Simulation summary

Crystal  Symmetry  Case  Method  Remark  Result  experimental value
Hf2SnSe6  P-31m  -  HSE06+D3(BJ)  -  computed lowest direct band-gap energy E<sub>dir</sub> 1.024 eV  -
Hf<sub>2</sub>TiRu  P4/mmm, No. 123  (001) plane strained biaxially by -1.5%  PBEsol  doubtful  E<sub>strain</sub> 5.798 meV atom⁻¹  -
WMo<sub>2</sub>TiSe<sub>8</sub>  P3m1, No. 156  -  rVV10  -  density 6.738 g/cc; average nearest-neighbor distance 2.576 Å; cell parameter a 3.394 Å; lattice parameter c 26.07 Å; average distance from the Ti site to its 6 nearest neighbors 2.568 Å  -
Co<sub>2</sub>AgCuAl<sub>6</sub>  P3m1, No. 156  -  PBEsol  -  V/N 14.6 Å^3/atom  -
beta-silver gallium oxide  -  (100) plane strained biaxially by +0.5%  TM  -  electron effective mass m* 0.21 m_0  -
rock-salt CaS  Fm-3m  -  SCAN  -  electron effective mass m* 0.43 m_0  -
Mg<sub>2</sub>ZnSe<sub>2</sub>Te  I-4m2, No. 119  sheared by +2.25% between the [100] and [001] axes  vdW-DF2  -  computed lowest direct band-gap energy E<sub>dir</sub> 1.699 eV  -
Cd<sub>3</sub>PbSe<sub>2</sub>Te<sub>2</sub>  Fmm2, No. 42  -  PBEsol  -  directionally averaged hole effective mass (harmonic mean) 0.726 m_0  -
beta-lead(II) oxide  Pbcm, No. 57  +0.8% uniaxial strain parallel to [001]  LDA  doubtful  directionally averaged hole effective mass (harmonic mean) 5.491 m_0  -
Au<sub>2</sub>PbGa<sub>2</sub>  P6<sub>3</sub>/mmc, No. 194  -  MACE-MPA-0 (machine-learned potential)  -  ΔH<sub>f</sub> -0.18 eV/atom  -
Sn₂Cu₄SeSTe₄  Cm  -  PET-OMAD-S (machine-learned potential)  without LO-TO splitting  maximum zone-center phonon frequency (no LO-TO splitting) 285 1/cm  -
CuNiCo2O4  P2/m  -  SevenNet-l3i5 (machine-learned potential)  -  V/N 11.1 Å^3/atom  -
TiMgP₂O₈  C2/m  -  r2SCAN  doubtful  directionally averaged hole effective mass (harmonic mean) 2.440 m_0  -
Ag<sub>4</sub>AlGa<sub>3</sub>Te<sub>8</sub>  C2, No. 5  -  OFR2  -  electron effective mass m* 0.08 m_0  -
Nb5Se4  I4/m  -1.5% uniaxial strain along [100]  r2SCAN  -  lattice parameter c 3.456 Å; density 7.625 g/cc; average nearest-neighbor distance 2.635 Å; shortest Nb–X distance (X in the first shell) 2.594 Å; first-shell Nb bond distance (max.) 2.883 Å; average transverse strain 0.594 %  unstrained Nb5Se4 (Ti5Te4 type, I4/m): a = 9.871, c = 3.453 Å
Au<sub>2</sub>PdSn<sub>4</sub>  R-3m, No. 166  -  PBEsol  -  K<sub>0</sub> 89 GPa  -
AgCNSe  Pnnm, No. 58  (010) plane strained biaxially by +1.2%  r2SCAN  -  directionally averaged hole effective mass (harmonic mean) 0.693 m_0; E<sub>strain</sub> 0.423 meV atom⁻¹; ⟨σ<sub>∥</sub>⟩ (tension positive) 0.377 GPa  -
CoMo<sub>2</sub>Ni<sub>3</sub>GeSi<sub>5</sub>  P4mm, No. 99  -  MACE-MPA-0 (machine-learned potential)  -  Voigt–Reuss–Hill shear modulus 57.41 GPa; polycrystalline Young's modulus (Hill) 153.5 GPa; isotropic Poisson ratio (VRH) 0.337  -
Nb2Se  P4/nmm  +2% biaxial strain in the (001) plane, other dimensions held  LDA  -  density of electronic states g(E) within roughly 0.2 eV on either side of the Fermi level 0.628 states/eV per atom  -
Tl2HfCl4Br2  C2/m  -  r2SCAN  doubtful: two programs disagree under PBEsol  electron effective mass m* 1.65 m_0  -
Mg<sub>3</sub>ZnSn<sub>2</sub>Si<sub>2</sub>O<sub>12</sub>  P1, No. 1  -  LAK  doubtful: the cell isn't fully relaxed  electron effective mass m* 0.39 m_0  -
In3PAsSb  Pm  -1% biaxial strain in the (001) plane  r2SCAN  -  E<sub>strain</sub> 2.209 meV atom⁻¹; ⟨σ<sub>∥</sub>⟩ (tension positive) -1.190 GPa  -
Zr<sub>3</sub>MoC<sub>4</sub>  I4/mmm, No. 139  -  PBEsol  -  second-order elastic constant C<sub>33</sub> 566.0 GPa; second-order elastic constant C<sub>44</sub> 159.1 GPa; isotropic Poisson ratio (VRH) 0.214; longitudinal sound velocity v<sub>l</sub> (polycrystalline) 8.390 km s⁻¹; aggregate shear-wave velocity V<sub>S</sub> 5.059 km s⁻¹; Θ<sub>D</sub> (elastic) 728.4 K  -
Pb<sub>2</sub>HfNbSe<sub>6</sub>  P4/mmm, No. 123  -  vdW-DF  doubtful: it includes the strain energy of another functional's geometry  ΔH<sub>f</sub> -0.56 eV/atom  -
Ru<sub>6</sub>Al  R-3, No. 148  -  PET-OMat-S (machine-learned potential)  -  ΔH<sub>f</sub> 0.22 eV/atom  -
CrMn<sub>3</sub>Ni<sub>2</sub>  Amm2, No. 38  -  PBEsol  -  reflectance at 589 nm 72.55 %; real refractive index (589 nm) 3.790; real refractive index (193 nm) 0.891  -
LiIrNiGa  F-43m, No. 216  -  r2SCAN-L  -  density of electronic states g(E) within roughly 0.2 eV on either side of the Fermi level 0.345 states/eV per atom; avg. Fermi velocity v<sub>F</sub> 6.481 10⁵ m/s  -
PbH<sub>4</sub>  C2/c, No. 15  -  GW (G₀W₀@r2SCAN)  -  computed lowest direct band-gap energy E<sub>dir</sub> 6.213 eV  -
4H-ZnS  P63mc  -3% uniaxial strain along [1-100]  PBEsol  -  computed E<sub>gap</sub> 2.04 eV  unstrained ZnS (4H, P63mc): band gap 3.85 eV
Ga<sub>3</sub>AlP<sub>2</sub>SbAs  P1, No. 1  external pressure of 1 GPa  PBEsol  doubtful: the gap is so narrow that the bands may be inverted  electron effective mass m* 0.11 m_0  -
NiAgSn<sub>2</sub>  P2<sub>1</sub>/m, No. 11  -  HSE06  -  computed E<sub>gap</sub> 0.00 eV  -
CuSnBiSb  Pm, No. 6  -  MACE-MPA-0 (machine-learned potential)  -  ΔH<sub>f</sub> 0.13 eV/atom  -